Q: What does SevenNet-l3i5 (machine-learned potential) give for the (010) surface of CoNiCuAl3 (Amm2) (6.1 Å film)?
A: The specific surface energy is 1.3 J/m².

Q: What does PBE+rVV10L give for a B1 zirconium nitride(001) slab (6.8 Å film) (remark: doubtful: it includes the strain energy of another functional's geometry)?
A: The specific surface energy is 1.7 J/m².